Computed values

With HSE06+D3, we obtain for orthorhombic POCl3 in Pmn2_1 (at 1.5 GPa) a lattice constant a of 9.191 Å, a lattice constant b of 5.685 Å, a lattice constant c of 4.798 Å, a density of 2.031 g/cm³, a mean distance to the nearest neighbour of 1.764 Å and a shortest distance from P to its first shell of neighbours of 1.452 Å.
With DFT-r2SCAN, we obtain for B2 AlY a volume of 23.4 Å³/atom.
Calculations on rhombohedral CdSnO3 with rSCAN yield a calculated band gap of 1.78 eV. Experimentally, it has a band gap of 3.07 eV (ilmenite).
With DFT-r2SCAN, we obtain for cubic Sc3TiO in Pm-3m (in the Sc3SnO lattice) (remark: doubtful: differences from other cells or methods may come from unequal k-meshes, smearings or other settings) a largest spin moment on one atom of 1.665 μB.
With DFT-PBEsol, we obtain for rhombohedral Fe6IrGa in R-3m (remark: without LO-TO splitting) a highest zone-center phonon frequency of 272 cm-1.
Calculations on trigonal FePbTeO6 in P312 with PET-OMat-S (machine-learned potential) (remark: doubtful: it relaxed to a cell whose proportions differ from the given one's by over 8%) yield a bulk modulus of 90 GPa.
Calculations on SiSn in P-3m1 with DFT-HSE06 (remark: doubtful) yield a calculated smallest direct gap of 0.895 eV.
Calculations on anatase-type ZrO2 with DFT-r2SCAN yield an energy relative to the P3121 structure of -354.6 meV/atom.